{"compound": "Mg6GeO8", "space_group": "Fm-3m", "method": "DFT (PBEsol)", "static εr": 9.2}
{"compound": "MgCdZn2S4", "space_group": "P-42m", "method": "r²SCAN+D3(BJ)", "static εr": 8.0}
{"compound": "lithium metathiogermanate (Li₂GeS₃)", "space_group": "Imm2", "method": "DFT (PBEsol)", "static εr": 7.7}
{"compound": "Cu₃VS₃Se", "space_group": "R3m", "system": "+1.5% axial strain in the [112̄0] direction", "method": "r2SCAN meta-GGA", "static εr": 7.4}
{"compound": "Ga3AlP2As2", "space_group": "Pmm2", "system": "at 0.5 GPa", "method": "DFT (PBEsol)", "remark": "doubtful", "static εr": 13.1}
{"compound": "Ga₄Al₂P₃As₃", "space_group": "P4̄m2", "system": "under uniaxial strain of +4.5% in the [100] direction, other dimensions fixed", "method": "DFT (PBEsol)", "remark": "doubtful", "static εr": 13.9}
{"compound": "Ca₂SnS₃", "space_group": "Immm", "method": "DFT (PBEsol)", "static εr": 67.9}
{"compound": "ordered Mg₀.₄Cd₀.₆Se", "space_group": "I4̄m2", "system": "(001)-plane biaxial strain: +0.5%", "method": "r2SCAN meta-GGA", "static εr": 8.5}
{"compound": "ordered Na₀.₅K₀.₅H", "space_group": "R3m", "method": "DFT (PBEsol)", "static εr": 10.8}
{"compound": "Rb₂PdF₆", "space_group": "P3̄m1", "system": "same cell size and shape as K₂PdF₆", "method": "DFT (PBEsol)", "static εr": 5.3}
{"compound": "RbLiCdO₂", "space_group": "C2/m", "system": "(001)-plane biaxial strain: +1%", "method": "r2SCAN meta-GGA", "static εr": 9.0}
{"compound": "Y₂C₃N₆", "space_group": "C2/m", "method": "DFT (PBEsol)", "static εr": 11.1}
{"compound": "LaYV₂O₈", "space_group": "I4̄", "system": "(100)-plane biaxial strain: -1%", "method": "DFT (PBEsol)", "static εr": 17.6}
{"compound": "Al2AsSb", "space_group": "I-42d", "method": "DFT (PBEsol)", "remark": "doubtful", "static εr": 12.7}
{"compound": "Mg₄Si₃GeN₈", "space_group": "P1", "system": "+2.4% axial strain in the [010] direction", "method": "DFT (PBEsol)", "static εr": 9.0}
{"compound": "CdTlAs3O6", "space_group": "R3", "method": "DFT (PBEsol)", "static εr": 9.8}
{"compound": "CdZnSnSe₄", "space_group": "I4̄", "system": "(001)-plane biaxial strain: +2%", "method": "DFT (PBEsol)", "remark": "doubtful", "static εr": 12.2}
{"compound": "Ra2LaAsO6", "space_group": "Fm-3m", "method": "SOGGA", "static εr": 21.4}
{"compound": "Mg₂Sn₂Se₃Te", "space_group": "Cm", "method": "r2SCAN meta-GGA", "remark": "doubtful", "static εr": 84.2}
{"compound": "CaZn₂Al₂Se₆", "space_group": "P1", "method": "DFT (PBEsol)", "static εr": 9.8}
{"compound": "Mg2Zn3Te5", "space_group": "I-4m2", "system": "+1.5% uniaxial strain along [110], other dimensions held", "method": "r2SCAN meta-GGA", "static εr": 9.4}
{"compound": "Zr₃GeO₈", "space_group": "I4̄2m", "system": "strained +2.25% in shear between [001] and [110]", "method": "DFT (PBEsol)", "static εr": 24.2}
{"compound": "CaLuNO", "space_group": "Pmma", "method": "DFT (PBEsol)", "static εr": 17.2}
{"compound": "10H-zinc sulfide", "system": "(0001)-plane biaxial strain: -1.6%", "method": "r2SCAN meta-GGA", "static εr": 8.3, "experiment": "unstrained ZnS (phase not stated): static permittivity = 8.7"}